Simulation summary

We ran r²SCAN on AsB2P (P-4m2) and found that its B_0 is 156 GPa.